compound; space group; system; functional; remark; result
AlGaP2; P-4m2; As substituting for P, 1 in 16; MACE-MPA-0 (machine-learned potential); -; substitution energy E_sub 0.21 eV
Sn₂PbO₃; P2₁/m; -; LDA; doubtful: the gap is so narrow that the bands may be crossed or inverted; calculated direct band gap 1.754 eV